First-principles data

compound, space group, case, theory, remark, result
gaseous Cu(acac)(SMe2), -, name: (acetylacetonato)(dimethyl sulfide)copper, binary-encounter-Bethe (BEB) theory on Hartree-Fock orbitals with an ωB97M-V threshold, not checked against measurements; its ionization threshold is unsure; Hartree-Fock's electronic state may differ from DFT's, "rate coefficient for ionization by electron impact (Maxwell–Boltzmann distribution, k_BT_e = 2 eV) 8.8e-16 m³/s; rate coefficient for ionization by electron impact (Maxwell–Boltzmann distribution, k_BT_e = 3 eV) 5.3e-15 m³/s; rate coefficient for ionization by electron impact (Maxwell–Boltzmann distribution, k_BT_e = 5 eV) 3e-14 m³/s; rate coefficient for ionization by electron impact (Maxwell–Boltzmann distribution, k_BT_e = 10 eV) 1.5e-13 m³/s"
O-substituted wurtzite Al0.83Sc0.17N (anion-site fraction 6.25%) with compensating cation vacancies (cation-site fraction 2.08%), -, "zero stress, one Al39Sc8N45O3 special quasirandom structure (SQS)", DFT-LDA, the same calculation in r2SCAN+rVV10 missed its lab check, "ε∞,⊥ 4.78; optical dielectric constant along the c-axis 5.07"
hydroxylated α-Al2O3(0001) (15.3 nm⁻² bridging OH) with 5.1 nm⁻² of the OH exchanged for Cl, -, in-plane supercell area: 1.37 nm2, r2SCAN+rVV10, "a rebuilt layer, which a real surface needn't reach; from a provisional projection", "ICOHP_avg,before of retained Al–O back bonds for surface Al that ends up bonded to 1 added Cl -4.82 eV; mean ICOHP of the intact Al–O back bonds after modification, for surface Al bonded to 1 added Cl -5.13 eV"
amorphous HfO2 surface with an OH density of 6.7 nm⁻², -, "tetrakis(dimethylamido)hafnium adsorbed on a full inhibitor layer of ethanol (bound by EtOH + OH* → C2H5O* + H2O; 5.9 per nm²), less one molecule per cell,, 1.19 nm² periodic slab model", r2SCAN+rVV10, one patch of a glass that a learned potential made, smallest adsorbate–inhibitor H–H separation 2.15 Å; elevation of the precursor's Hf above the highest non-hydrogen atom of the undisturbed layer 0.6 Å; adsorbate net charge from Bader analysis 0.00 e
O(2×1)/Mo(110) with threefold-hollow adsorption at θ_O = 0.5, -, "F atom (bonded to 3 Mo of the surface) of reacted SiF4 (split into F3Si (on O) and F (on Mo)), surface concentration Γ = 0.89 nm⁻²", r2SCAN on r2SCAN+rVV10 geometries, other products may be lower, "initial-state Bader charge of F (no core hole) -0.73 e; Bader atomic charge q(F) in the core-hole final state, hole charge counted -0.07 e; adsorbate Bader electron gain in the core-hole state (overstates charge transfer) 0.35"
"HNEtMe adsorbed on bare Ge(100), with buckled dimers (p(2×2))", -, "molecular adsorbate, areal density 0.78 nm⁻²", r2SCAN+rVV10, this method missed its lab check, adsorption energy (negative if bound) -1.66 eV
Ga1 N1, -, "platinum-on-gallium substitution, spin-polarized, total moment 2 μB at charge state +1 and 3 μB at charge state 0", DD-r2SCAN, such values missed their lab check, "spectral width of the emission at T = 0 K (e⁻ capture, initial q = +1) 0.41 eV; full width at half maximum of the emission band at 0 K for hole capture at charge 0 0.36 eV"
amorphous In-Ga-Zn-O (In:Ga:Zn = 2:1:2), -, "Zn atom (neighbours O at 1.97, 1.98, 1.99 and 2.09 Å; nearest metal Zn at 2.89 Å; 4.09 Å from the defect) at interstitial H (charge 0; as H on metal; nearest metals Zn at 1.7 Å, Ga at 3.0 Å, Zn at 3.4 Å, In at 3.4 Å and In at 3.5 Å)", LAK on r2SCAN geometries, a learned potential made the glass; the structure isn't a minimum in HSE06; the isotropic part lacks core polarization; this form is never the stable one in HSE06, isotropic ⁶⁷Zn hyperfine coupling constant -2.7 MHz; ⁶⁷Zn HFC tensor principal value of least magnitude -1.6 MHz; ⁶⁷Zn hyperfine principal value (intermediate in magnitude) -2.7 MHz; ⁶⁷Zn hyperfine principal value (largest in magnitude) -3.8 MHz
"missing oxygen atom in amorphous In-Ga-Zn oxide with In, Ga and Zn in the atomic ratio 10:1:1", -, "Δμ = 0 relative to ½O2, EF = CBM, sample 6 with 177 atoms", DD-PBE0, a learned potential made the glass; not checked against measurements; corrected for the glass's own relaxation, "E_f + Em (lowest formation energy, long-range migration barrier), q = +2 2.66 eV"
gas-phase reaction Zr(NMe2)3(NEt2) → Zr(NMe2)2(NEt2) + NMe2, -, -, ωB97M(2)//PBE0-D3(BJ), not checked against measurements, bond dissociation enthalpy at 298 K 375.3 kJ mol⁻¹
"SiCl2I adsorbate on CoSi2(111), Si-terminated", -, -, rev-vdW-DF2, this method missed its lab check, "formation energy relative to HCl(g), SiH4(g), HI(g) and H2(g) -3.46 eV"
"InGaZnO4 (amorphous, quench rate = 270 K/ps)", -, "In atom (with a share of the trapped electrons; neighbours O at 2.08, 2.14, 2.26, 2.31 and 2.51 Å; nearest metal Zn at 2.89 Å; 1.88 Å from the defect) at an O vacancy (charge 0; the missing O was bonded to 2 In and 2 Zn; nearest metals Zn at 1.5 Å, Zn at 1.9 Å, In at 1.9 Å, In at 2.4 Å and Ga at 3.5 Å)", HSE06 ΔSCF on r2SCAN geometries, not checked against measurements; a learned potential made the glass, core-electron binding energy shift ΔCEBE of In 3d from the In mean in the defect-free film -0.54 eV
α-quartz SiO2, "P3221, trigonal", "defect pair of an oxygen vacancy and hydrogen at an interstitial site, charge -1, atom: O with 2 Si at 1.59 to 1.77 Å, 2.4 Å from the defect", PBEsol ΔSCF on r2SCAN geometries, such values missed their lab check, O 1s XPS chemical shift relative to the defect-free host -2.38 eV
β-Si3N4, "P63/m, hexagonal", "iridium at an interstitial site, spin-polarized, total moment 1 μB at charge state +2 and 2 μB at charge state +1", DD-r2SCAN, such values missed their lab check, "Eem^vert (e⁻ capture, initial q = +2) 3.90 eV; vertical photoionization energy for electron emission from charge state +1 6.21 eV; vertical emission energy for radiative hole capture at charge state +1 0.74 eV; Franck-Condon photoionization energy for hole release from charge +2 3.05 eV"
"stack of α-In2Se3-type Ga2Se3 (fourfold side down), α-In2Se3-type Ga2Se3 (fourfold side down) and α-In2Se3-type Ga2Se3 (fourfold side up) (bottom to top) in AbBcA BaAcB AcBbA stacking", -, "stacking order: bottom → top, anions: uppercase", optB86b-vdW, "not checked against measurements; rough, as the gap is nearly or fully closed", valence band edge Ev relative to the vacuum above the top surface -4.983 eV; conduction band minimum relative to the top vacuum level -4.923 eV
migration of the Al self-interstitial along the Σ5 (310)[001] STGB in CsCl-type RuAl, -, -, r2SCAN meta-GGA, "not checked against measurements; the defect's lowest form includes an antisite, and might come apart", segregation energy referenced to the identical defect in bulk RuAl (negative values favor segregation) -3.81 eV
"initially bare Si0.5Ge0.5(100), with buckled dimers (p(2×2)), after adsorbing 6.5 Br per nm²", -, "removal of one surface atom as SiBr4(g), in-plane supercell area: 1.23 nm2", rev-vdW-DF2//r2SCAN+rVV10, not checked against measurements; an upper bound; one random arrangement of the alloy, "removal energy at the easiest site found, with any ligands taken from the surface 3.31 eV"
bcc W(100) with an ordered adlayer of one H atom per primitive surface cell, -, primitive surface cell, r2SCAN meta-GGA, not checked against measurements; the bare face reconstructs in a wider cell; the layer's order was imposed; the layer has no moiré or disorder to scatter from, electron interband reflection coefficient 0.40
isolated neutral Co–Ir atom pair, -, "lowest electronic state found, interaction energy divided by the bare nuclear Coulomb repulsion", scalar-relativistic r2SCAN, "not checked against measurements; r2SCAN's free Co atom has a configuration that isn't the lowest in CCSD(T); lacks spin-orbit coupling, which matters here", screening function at an interatomic distance of 1 Å 0.00465; screening function at an interatomic distance of 1.1 Å 0.00303; screening function at an interatomic distance of 1.2 Å 0.00195; screening function at an interatomic distance of 1.3 Å 0.00123; screening function at an interatomic distance of 1.4 Å 0.000742; screening function at an interatomic distance of 1.5 Å 0.000405
Al1 N1, -, "arsenic-on-aluminum substitution, charge -3, spin 1/2, about C1 symmetry, nucleus: Al with 4 N at 1.87 to 1.95 Å and 1 As at 2.52 Å, 2.52 Å from the atom with the most spin", HSE06 hybrid DFT, this charge is never the stable one; the isotropic part lacks core polarization, isotropic component of the aluminum-27 hyperfine interaction 25.9 MHz; ²⁷Al anisotropic hyperfine constant b (A∥ = a + 2b) 8.76 MHz
amorphous In-Ga-Zn-O (In:Ga:Zn = 2:3:1), -, "O atom (bonded to 2 In and 1 Ga; 2.63 Å from the defect) at an O vacancy holding one H (charge -1; as H on metal; the missing O was bonded to 2 In, 1 Ga and 1 Zn; nearest metals In at 1.5 Å, In at 1.8 Å, In at 2.6 Å, In at 2.8 Å and Ga at 3.4 Å)", r2SCAN meta-GGA, "such values missed their lab check; a learned potential made the glass; metals trap two of the electrons, and in HSE06 such forms are almost never as stable as charge +1", oxygen-17 quadrupolar coupling C_Q 4.08 MHz; asymmetry parameter of the nuclear quadrupole interaction 0.69
amorphous In-Ga-Zn oxide (In:Ga:Zn = 4:1:1), -, "O atom (bonded to 3 In; 3.66 Å from the defect) at an O vacancy (charge +2; the missing O was bonded to 4 In; nearest metals In at 2.2 Å, In at 2.2 Å, In at 2.7 Å, In at 3.4 Å and In at 3.7 Å)", LAK on r2SCAN geometries, such values missed their lab check; a learned potential made the glass; includes a lasting rearrangement of the glass, oxygen-17 quadrupolar coupling C_Q 4.05 MHz
slab of hexagonal wurtzite Al0.67Sc0.33N(0001) in contact on both sides with the (0001) surface of short-circuited hafnium electrodes, -, "film thickness 8 cation layers, ordered zigzag chains of the minor cation, hcp Hf constrained to the film's in-plane lattice, one domain", PBEsol on r2SCAN+rVV10 geometries, "not checked against measurements; an interface reacted; a band edge is near the Fermi level in r2SCAN+rVV10, so carriers may spill into the film", "through-thickness electric field in the film (positive along P, negative against it) 3.8 MV/cm"
dissociative electron attachment to gas-phase CH2ClBr yielding Br⁻ and CH2Cl, -, -, ωB97M-V//ωB97X-D3(BJ), not checked against measurements, 0 K thermochemical threshold energy -0.58 eV
"SiFI_ad → SiI_ad + F_ad on RhSi(011) (MnP-type, Si-terminated, axes b < a < c)", -, -, rev-vdW-DF2, this method missed its lab check, activation energy (Ea) relative to the adsorbed reactant state 0.54 eV
amorphous Ga-Zn-O with Ga:Zn = 1:1, -, "Zn atom (bonded to 4 O at 1.93 to 2.06 Å), melt-quench model no. 1, without defects", r2SCAN meta-GGA, such values missed their lab check; a learned potential made the glass, ⁶⁷Zn quadrupole coupling C_Q (eQV_zz/h) -15.4 MHz; asymmetry parameter of the nuclear quadrupole interaction 0.34
"SrTiO3 (perovskite, 4 f.u. cell, 1 La in place of Sr, 1 Al in place of Ti)", -, "lowest-energy configuration found, (001) film under -1% biaxial strain, space group P2", GGA-PBEsol, not checked against measurements; for one orientation of the dopants, "lowest optical phonon frequency at q = 0 (20-atom cell, no non-analytic correction) 42 cm-1; highest zone-centre optical phonon frequency in the 20-atom cell without LO-TO splitting 814 cm-1"
amorphous In-Ga-Zn oxide (In:Ga:Zn = 5:1:6), -, "O atom (bonded to 1 In and 3 Zn; 3.94 Å from the defect) at interstitial H (charge +1; as a hydroxyl; nearest metals Zn at 2.5 Å, In at 2.6 Å, In at 2.7 Å, In at 3.1 Å and Ga at 3.2 Å)", LAK on r2SCAN geometries, such values missed their lab check; a learned potential made the glass, oxygen-17 quadrupolar coupling C_Q 2.02 MHz
elementary step SiH3* + * → SiH2* + H* on Ru(10-11), -, -, RPBE//rev-vdW-DF2, not checked against measurements, "reaction energy relative to isolated adsorbed species, without coadsorbate interactions -0.23 eV"
amorphous In-Ga-O with In:Ga = 2:1, -, "O atom (bonded to 2 In and 1 Ga at 1.83 to 2.18 Å), melt-quench model no. 1, without defects", LAK on r2SCAN geometries, such values missed their lab check; a learned potential made the glass, oxygen-17 quadrupolar coupling C_Q 5.42 MHz
"H-covered Si(001)-2×1, strained by −3.0% in its plane", -, "reaction BH3(g) + H* → BH2* + H2(g) (exchange with a surface group; the two bonds swap partners) at a surface Si atom, 2.22 nm² cell", HSE06-D3(BJ)//r2SCAN+rVV10, not checked against measurements; other bonds change too, ΔE_rxn from the separated reactants to the separated products -0.14 eV
4H-SiC, -, "magnesium-on-silicon substitution, 4H polytype, charge -2, on the Si site with 4 C at 1.88 to 1.89 Å, atom: Si with 4 C at 1.81 to 1.91 Å, 3.1 Å from the defect", r2SCAN meta-GGA, -, ground-state partial charge on silicon from Bader analysis 2.74 e; Bader charge difference Δq of Si (defective minus pristine crystal) 0.01 e